DFT results

According to DFT-LDA, a neutral indium-on-thallium antisite in RbTlIn$_2$I$_4$ (No. 10) (relative to the pure elements, supercell of 32 atoms) (remark: doubtful: it includes the strain energy of another functional's geometry) has a formation enthalpy of 0.38 eV.
At the r2SCAN meta-GGA level, rock salt yttrium monotelluride (No. 225) shows a ν (Hill average) of 0.335, a longitudinal sound velocity v$_l$ (polycrystalline) of 4.014 km/s, an aggregate shear-wave velocity V$_S$ of 2.000 km/s and a θ$_D$ from elastic constants of 216.7 K.
According to HSE06 hybrid DFT, CdZn$_3$S$_3$Se (No. 156) has a calculated maximum gap around the Fermi energy of 1.769 eV and a calculated HOMO-LUMO gap of 1.769 eV.
At the HSE06 hybrid DFT level, a neutral sulfur-site vacancy (site 1 of 2) in Y$_8$Ge$_3$PS$_4$ (No. 166) (relative to the pure elements, supercell of 32 atoms) (remark: doubtful: it includes the strain energy of another functional's geometry) shows a formation enthalpy of 4.91 eV.
At the r2SCAN meta-GGA level, a neutral phosphorus-site vacancy (site 3 of 4) in In$_8$P$_4$As$_3$Sb (No. 156) (relative to the pure elements, supercell of 48 atoms) shows a formation enthalpy of 2.74 eV.
According to AM05, K substituting for Sc in wolframite-type ScNbO4 (P2/c) (1 in 8) (remark: doubtful: it includes the strain energy of another functional's geometry) has an energy of substitution of 9.76 eV.
At the optB88-vdW level, a neutral silicon-site vacancy in ordered Ge$_{0.75}$Si$_{0.25}$C (No. 187) (simulation box of 32 atoms) shows a cell spin magnetic moment of 0.002 μB and a largest local magnetic moment (spin contribution) of 0.000 μB.
At the DFT (PBEsol) level, ordered Sr$_{1.5}$Ca$_{0.5}$Zn (No. 123) shows a DOS near E$_F$ (about ±0.2 eV) of 0.818 states/eV per atom, a Hill shear modulus of 14.91 GPa, a VRH Young's modulus of 36.43 GPa, a C$_{11}$ of 42.00 GPa, a C$_{12}$ of 11.58 GPa and a C$_{13}$ of 13.31 GPa.